First-principles data

* TaN(001)/a-HfO₂/TaN(001) stack with 4.8 extra O atoms per nm², Ta atom (bonded to 2 O at 1.91 to 2.06 Å and 4 N at 2.07 to 2.36 Å; 0.7 Å outside the electrode's outer plane) in a stack: LAK ΔSCF on r2SCAN geometries (remark: atoms' shifts narrowly missed their lab check; one small model of the interface; the stack has a lower, rebuilt form) difference of the Ta 4f binding energy from that of gaseous TaF5 (the solid's counted from the Fermi level, and the gas's from the vacuum level) -10.37 eV, core-level Ta 4f binding-energy shift (relative to the mean line inside the electrode) 1.40 eV